Calculated properties

formula & system & method & remark & result \\
\hline
a-Ga-Zn-O (cation ratio Ga:Zn = 1:2) & O atom (bonded to 1 Ga and 2 Zn at 1.80 to 1.95 Å), quenched sample no. 6, free of defects & LAK on r2SCAN geometries & such values missed their lab check; a learned potential made the glass & nuclear quadrupole coupling constant C_Q of ¹⁷O 3.71 MHz \\
W(110) slab, initially bare, with I surface coverage of 3.5 atoms per square nanometre & 0.85 nm^2 surface supercell & r2SCAN+rVV10 & from a provisional projection & bond-averaged I-W ICOHP for added I atoms with W coordination number 3 -1.90 eV; average I–W ICOBI of added I atoms coordinated to 3 W 0.34 \\